MgFeNi2C (P4/mmm), uniaxial [100] strain of -1% / MS-PBEl / DOS within ~0.2 eV of E_F 0.631 states/eV per atom / electron spin polarization in an energy window around E_F 42.22 % / maximum atom-resolved spin moment 1.814 μ_B
MoVTe4 (P-6m2), -4.5% uniaxial strain along [1-100], other dimensions held / HSE06 / calculated band-gap energy 0.50 eV
KTlTe2 (I4/mcm) / HSE06 / V/N 35.9 A^3/atom
Mg3HgZn4S8 (P3m1) / r2SCAN / conduction-band effective mass 0.26 m_0
AuAlS2 (P42/m) / LDA / conduction-band effective mass 0.41 m_0
KScS2 (R-3m) / HSE06 / calculated band-gap energy 2.82 eV
BeZnTe2 (Pmn21), +1.2% uniaxial strain along [001] / HSE06 / calculated E_g^dir 2.721 eV
Hf2Mn3Fe (R-3m), -1% uniaxial strain along [0001] / optB86b-vdW / net spin moment 0.55 μ_B/atom